At the r2SCAN level, Sr2Bi2O5 (Pnma) shows a lattice thermal conductivity in its best direction at 300 K by the Boltzmann equation in r2SCAN of 3.84 W/(m K). According to phonons alone in r²SCAN, at 300 K, MnBeB3 (P21/m) (spin-orbit: if heavy) has a phonon-limited resistivity at 300 K of 41.57 μΩ cm and a mean free path of electrons at 300 K in r2SCAN, with any correction for spin-orbit coupling of 11.4 nm. According to Boltzmann equation in PET-MAD, on a structure that the potential relaxed and DFT didn't, AlInO3 (P63/mmc) (temperature: 300) has a mean lattice thermal conductivity at 300 K by the Boltzmann equation in a learned potential of 28.88 W/(m K), a lattice thermal conductivity in its best direction at 300 K by the Boltzmann equation in a learned potential of 31.59 W/(m K), a lattice thermal conductivity in its worst direction at 300 K by the Boltzmann equation in a learned potential of 23.47 W/(m K), a ratio of the best direction's lattice thermal conductivity to the worst's at 300 K by the Boltzmann equation in a learned potential of 1.35, a mean lattice thermal conductivity with one isotope of each element at 300 K by the Boltzmann equation in a learned potential of 28.99 W/(m K) and a mean width of the phonons, as a share of their frequency, at 300 K by the Boltzmann equation in a learned potential of 1.01 %. According to r²SCAN+rVV10, SnBiTe (P4/nmm) has a volume of 32 Å³ per atom. According to r²SCAN's bands fitted to HSE06's (with spin-orbit coupling), Cu2ZnSiTe4 (I-4) (temperature: 600, bands: hse06, carriers: holes, doping: 19) has a band gap of the bands used, in HSE06 with spin-orbit coupling of 1.08 eV. At the r2SCAN level, AlCa3O (Pm-3m) shows a bulk modulus of 55 GPa. At the r2SCAN level, AlCd2CuTe4 (I-42m) shows a density of 5.52 g/cm³, an energy above competing phases of 15 meV/atom and a cohesive energy of 2.82 eV/atom. At the r2SCAN level, a (010) slab of Ca2OBr2 (Ibam) shows an ionization potential of 6.0 eV.